Boltzmann equation in the hybrid HSE06, with Mg's mass set to 65.4 run on Al10MgO16 [R3m], temperature: 300, grain: 20, mass of: Mg, mass: 65.4 finished: mean LTC at 300 K and 20 nm grain size from BTE calculations with the HSE06 hybrid functional after changing one element's atomic mass = 5.30 W m⁻¹ K⁻¹
Boltzmann equation in the hybrid HSE06, with Ga's mass set to 27 run on GaAl2N3 [Cmc21], temperature: 300, grain: 20, mass of: Ga, mass: 27.0 finished: mean LTC at 300 K and 20 nm grain size from BTE calculations with the HSE06 hybrid functional after changing one element's atomic mass = 28.63 W m⁻¹ K⁻¹